Simulation summary

formula  symmetry  case  theory  remark  result
β-PbF$_{2}$ (111) surface  -  reaction Pb* + F* + Al(CH3)3(g) → Pb(CH3)* + AlF(CH3)2(g) at a top Pb atom (originally bonded to 7 F), 1.35 nm² cell  r2SCAN+rVV10  not checked against measurements  ΔE$_{rxn}$ for the ligand-uptake step 0.13 eV
sinoite (Si$_{2}$ON$_{2}$)  -  point defect Ti$_{\mathrm{i}}$  r2SCAN  the guest may have taken a host atom's site  QTAIM charge of the Ti atom with the defect in the -2 charge state 1.73 e
cleavage of the La(NH$_{2}$)$_{2}$–NH$_{2}$ bond in gas-phase La(NH$_{2}$)$_{3}$  -  -  B2GP-PLYP-D3(BJ)//ωB97X-D3(BJ)  not checked against measurements  bond strength (BDE, 0 K) 3.98 eV
methylated amorphous SiO2 (a model of SiOCH), with 2.8 Si-CH3 and 1.4 OH per nm²  -  reaction O-H* + SiH4 → O-SiH3* + H2, 1.45 nm² cell, gas at 10 Pa  transition-state theory on r2SCAN+rVV10  this method missed its lab check on sticking probabilities; one patch of a glass that a learned potential made; the slab may have a lower form  Arrhenius activation energy at 250 °C, relative to the adsorbed state 1.50 eV; log10 of the prefactor of the reaction from the adsorbed state in s⁻¹ at 250 °C 11.4; log10 of the forward rate constant from the adsorbed state (s⁻¹) at 250 °C -3.1; base-10 logarithm of the reverse rate coefficient in s⁻¹ at 250 °C -12.6; log10 of the reaction probability at 250 °C -15.3
second transition state in the aqueous cleavage of the Ge-Ge bond of GeH(SiH3)2-GeH3 (a cluster model of SiGe) by OH⁻  -  3 further explicit waters, etchant at 1 mol/L, direct path with no adduct; at this point: H transfer  B3LYP-D4/C-PCM  -  length of the Ge–Ge bond to the leaving group 4.172 Å; modulus of the imaginary frequency ω$_{i}$ 1311 1/cm
bixbyite In$_{2}$O$_{3}$  -  point defect Cl$_{\mathrm{i}}$, in the lowest form on its migration path  r2SCAN  not checked against measurements  relaxation volume ΔV$_{rel}$ of the -1 charge state, Fermi energy at the valence band edge 22.6 Å³; V$_{rel}$ (q = -1, E$_{F}$ = CBM) 17.2 Å³
thermal atomic layer deposition of IrSi from sequential IrCl(CO)$_{3}$ and SiH$_{2}$Cl$_{2}$ pulses on the silicon-terminated IrSi(011) surface (lattice parameters b < a < c)  -  doses: 10 Pa for 2 s then 100 Pa for 10 s, with 5 s purges  a mean-field microkinetic model on r2SCAN+rVV10//rev-vdW-DF2 (worse than guessing on published processes)  this model missed its lab check; growth from the precursor alone may be false; the model has no sink for the precursor's carbon, so any that stays limits growth; some by-products' volatility is assumed; saturation is unsure, as dense layers rebuild the surface; self-limited growth; the amount may depend on the film's assumed reach  net Ir growth per cycle at 400 °C 28 atoms/nm²; net Si growth per cycle at 400 °C 30 atoms/nm²
gas-phase dissociative ionization e⁻ + mmp → CH3OCH2C(CH3)2 + O⁺ + 2 e⁻  -  parent molecule: 1-methoxy-2-methyl-2-propoxyl radical  PBE0-D3(BJ)//ωB97X-D3(BJ)  not checked against measurements  E$_{th}$ (thermochemical, 0 K) 17.75 eV
4H-SiC  -  V$_{\mathrm{C}}$–Ge$_{\mathrm{Si}}$ center, 4H polytype, charge +1, spin 1/2, on the hexagonal site of Si and the quasi-cubic site of C, about Cs symmetry, nucleus: Ge with 3 C at 1.95 to 2.01 Å, part of the defect, 3.12 Å from the atom with the most spin  PBEsol on HSE06 geometries  the isotropic part lacks core polarization  isotropic component of the germanium-73 hyperfine tensor -87.3 MHz; ⁷³Ge axial hyperfine parameter b (defined by A∥ = a + 2b) -6.60 MHz
amorphous InGaZnO_x (In/Ga/Zn molar ratio 10/1/1)  -  hydroxyl's O at an O vacancy holding two H (charge +2)  LAK on r2SCAN geometries  such values missed their lab check; a learned potential made the glass  ¹⁷O C_Q magnitude (mean of 4 sites) 5.44 MHz; ¹⁷O C_Q magnitude (min of 4 sites) 2.51 MHz; maximum absolute nuclear quadrupole coupling constant C_Q of oxygen-17 among 4 sites 7.06 MHz; SD (1σ) of abs(C_Q) for ¹⁷O over 4 sites 2.11 MHz
gaseous FeO  -  name: iron monoxide  PBE0-D3(BJ)//ωB97X-D3(BJ)  the double hybrid and the other functionals disagree  vertical IP 8.63 eV; adiabatic ionization potential 8.63 eV
monoclinic (P21/c) Hf0.5Zr0.5O2 with Ce on 12.5% of the cation sites  -  clamped to the polar phase's (111) plane at +2% biaxial strain, in its own lowest orientation, one quasi-random Hf14Zr14Ce4O64 cell  r2SCAN+rVV10  not checked against measurements  average clamped static dielectric constant 22.1; static relative permittivity perpendicular to the film plane, strain held fixed, long axis inclined about 55° and twofold axis about 55° to the normal, the normal within the obtuse monoclinic angle 22.9; average high-frequency dielectric constant ε$_{∞}$ 5.15; lowest principal static dielectric constant at constant strain 19.7; intermediate principal component of the static permittivity tensor (clamped) 22.7; largest principal static dielectric constant at fixed strain 24.0
Pd2Al  Pnma  r2SCAN structure, axes b < a < c  HSE06  -  G/A (ballistic) across (111) 0.590 ×10¹⁵ S/m²
e + MoOBr$_{3}$ → Br + MoOBr$_{2}$+ + 2e (dissociative ionization, gas phase)  -  -  PBE0-D3(BJ)//ωB97X-D3(BJ)  not checked against measurements  E$_{th}$ (thermochemical, 0 K) 11.74 eV
Rh(111) substrate with a pseudomorphic Mo coating  -  3 monolayers  r2SCAN+rVV10  the slab's magnetism may be an artefact  work function, φ 5.35 eV; minimum first-layer–substrate Rh distance 2.65 Å; atoms-in-molecules (AIM) charge per atom of the first layer 0.30 e; absolute Hirshfeld spin moment per atom of the top layer 0.00 Bohr magnetons; d-band center (ε$_{d}$) of the topmost layer relative to E$_{F}$ -0.01 eV
zinc-blende GaAs  F-43m  I on As's site, in the growth that favours it most, with chemical potentials relative to the elements of -1.06 eV for I and -0.9 eV for As  r2SCAN with HSE06 band edges + a hydrogenic model with r2SCAN's band mass  not converged with the cell's size; not checked against measurements  formation energy (charge +1, Fermi level at VBM) 1.95 eV; formation energy (charge 0, Fermi level at VBM) 3.30 eV
interstitial B atom in a symmetric Ru(0001)/amorphous HfO$_{2}$/Ru(0001) structure  -  1.5 Å from the electrode's outer plane at interface 1, 10.5×10¹³ per cm²  r2SCAN  one site in one model; only its sign was checked against measurements  electron barrier shift (positive for an increase in effective work function) -0.17 eV
reaction Ru(hfac)2(CO)2* → Ru(CF3C(O)CC(CF3)O)(hfac)(CO)2* + H* on Ru(0001)  -  hfac: hexafluoroacetylacetonate  optB88-vdW//rev-vdW-DF2  this method puts whole depositions too far uphill  reaction energy with each species adsorbed separately -0.73 eV
β-phase Si$_{3}$N$_{4}$ (0001) surface with areal densities of 6.0 NH$_{2}$/nm² and 6.0 NH/nm²  -  band of the C-H stretch of CH3 bonded to N (the highest in wavenumber of 3 such; 3 modes per cell) at the reacting site after the step N-H* + Hf(NMe2)4 → N-Hf(NMe2)3* + HNMe2, 1.5 nm² cell  r2SCAN+rVV10  such values missed their lab check in r2SCAN+rVV10; the product may have lower forms  intensity-weighted harmonic frequency ΣI_iω_i/ΣI_i 3078 1/cm; band position with Morse anharmonic correction 2949 1/cm; harmonic wavenumber after deuteration (H → D) 2273 1/cm
clean RuAl(110)  -  C atom (in CH3; bonded to 3 H, and to 2 Ru and Al of the surface) of reacted SiMe3(OMe) (split into C3H9OSi (on Al and Ru) and CH3 (on Al and Ru)), coverage 1.00 per nm²  PBEsol ΔSCF on r2SCAN+rVV10 geometries  not checked against measurements; other products may be lower  core-level C 1s binding-energy shift (relative to C bonded to 3 H and O in gaseous SiMe3(OMe), after adding the adsorbate-free surface's work function) -3.00 eV
gaseous CrO2Cl  -  name: chlorodioxochromium  ωB97M-V//ωB97X-D3(BJ)  -  Cr 3d contribution to the orbital occupied by the extra electron at the optimized anion geometry 53 %; O 2p contribution to the orbital occupied by the extra electron at the optimized anion geometry 31 %; Cl 3p contribution to the orbital occupied by the extra electron at the optimized anion geometry 10 %; fraction of the relaxed anion's excess-electron orbital outside the occupied free-atom shells 6 %; root-mean-square radius of the excess electron's orbital at the optimized anion geometry 1.4 Å
gas-phase dissociation InMe(NMe2) → In(NMe2) + CH3  -  -  B2GP-PLYP-D3(BJ)//ωB97X-D3(BJ)  not checked against measurements  bond strength (BDE, 0 K) 0.67 eV
bare (0001) surface of α-Al$_{2}$O$_{3}$  -  C atom (bonded to N and 3 C; C-N 1.46 Å, C-C 1.54 to 1.55 Å) of intact adsorbed W(NtBu)2(NMe2)2, coverage 0.73 per nm²  r2SCAN+rVV10  -  perpendicular height above the outermost heavy atom of the adsorbate-free substrate 5.2 Å
2H-AlN  -  point defect C$_{\mathrm{i}}$, charge +1, spin 1/2, about Cs symmetry, nucleus: Al with 4 N at 1.84 to 1.91 Å, 1.91 Å from the atom with the most spin  PBEsol on HSE06 geometries  -  ²⁷Al C$_{Q}$ 15.0 MHz; spin-up minus spin-down electron count in the atom's Voronoi cell 0.001 electrons
gas-phase reaction TaF5(SMe2) → TaF5 + Me2S  -  -  a collision-limit estimate on ωB97M-V//PBE0-D3(BJ)  not checked against measurements  log10(k∞,max/s⁻¹) at 200 °C 7.3; log10(k∞,max/s⁻¹) at 300 °C 9.1; log10(k∞,max/s⁻¹) at 400 °C 10.4
single Ru adatom on monolayer WS$_{2}$  -  -  r2SCAN+rVV10  this method missed its lab check on metal adatoms  E$_{ads}$ (vs. isolated atom, negative = bound) -2.520 eV
polar orthorhombic (Pca21) ZrO2 with La on 3.12% of the cation sites and Ta on 3.12% of the cation sites  -  stress-free, one quasi-random Zr30LaTaO64 cell  HSE06  not checked against measurements  calculated band gap (counting any defect levels) 5.3 eV
gas-phase abstraction WH2Cp2 + CH3 → WHCp2 + CH4  -  -  PBE0-D3(BJ)//ωB97X-D3(BJ)  the same calculation in ωB97M-V missed its lab check on activation energies; strong spin-orbit coupling is left out  enthalpy barrier at 298 K with respect to the free reactants on the doublet potential energy surface 1.2 kJ/mol
isolated neutral Sc–Pd atom pair  -  lowest electronic state found, positive if the Pd end is positive  scalar-relativistic r2SCAN  -  dipole moment at a separation of 1.2 Å -4.39 D; dipole moment at a separation of 1.3 Å -4.20 D; dipole moment at a separation of 1.4 Å -0.86 D; dipole moment at a separation of 1.5 Å -1.02 D; dipole moment at a separation of 1.6 Å -1.14 D; dipole moment at a separation of 1.8 Å -1.43 D
BHF$_{2}$ on the (110) surface of molybdenum  -  -  rev-vdW-DF2  -  ΔZPE_ads -0.01 eV; total net Bader charge summed over the adsorbate atoms -0.73 e; ΔΦ (after minus before adsorption) at one adsorbate per 1.12 nm² 0.06 eV; upper end of the adsorbate's harmonic vibrational spectrum 1675 1/cm
CdTe  F-43m  CTB on (111), a rotation twin, with 2×10²⁰ free holes per cm³  PBEsol on r2SCAN geometries  not checked against measurements  fault energy per unit area 6.0 mJ/m²
S-for-Cu substitution at the (112)[1-10] symmetric tilt grain boundary in the θ phase CuAl$_{2}$  -  substituting for Cu 1.7 Å from the boundary plane, one solute atom per 0.83 nm²  r2SCAN  not checked against measurements; the solute relaxes over 1 Å off that site  segregation energy E$_{seg}$ (zero: solute substituting in bulk CuAl$_{2}$, negative: bound) -0.55 eV